Compound; Symmetry; Method; Formation energy per atom [eV/atom]
rhombohedral Li2AgAl2; R-3m; r²SCAN; -0.23
rhombohedral LaThSb2; R-3m; r²SCAN+rVV10; -1.33
tetragonal tantalum dioxide fluoride (TaO2F); P-4m2; HSE; -3.00
LiFeP; P4/nmm; r²SCAN+rVV10; -0.59
monoclinic YIr3GaSi; C2/m; GGA-PBEsol; -0.82
monoclinic MgAl2Ge3; P2/m; GGA-PBEsol; 0.05
hexagonal Ca2BeAs2; P-6m2; r²SCAN+rVV10; -0.94
tetragonal Li7Mn2O2F7; I4/mmm; r²SCAN+U; -2.87